Simulation summary

Compound, Symmetry, Method, Magnetic moment [μB/atom]
Ti₄MoCo, Cmmm, r2SCAN meta-GGA, 0.53